Calculated properties

Compound & Space group & Method & net magnetization [Bohr magnetons per atom] \\
\hline
POCl$_2$F & #62 & r2SCAN+rVV10 & 0.0 \\
In$_2$GaP$_3$ & #44 & r2SCAN meta-GGA & 0.0 \\